First-principles data

* Hg3MgSe2Te2 [R3m]: PET-OMat-S (machine-learned potential) (remark: without LO-TO splitting) top zone-centre optical mode 236 cm⁻¹
* Ag7In [Fm-3m]: LAK average DOS within approximately ±0.2 eV of the Fermi level 0.187 states/eV per atom
* PtCuPS2 [Cmc21]: GGA-PBEsol compression modulus 136 GPa
* Ag2TeCl6 [R-3], R-3 ordering, 67% unlike pairs: HSE06+D3(BJ) theoretical bandgap energy 3.5 eV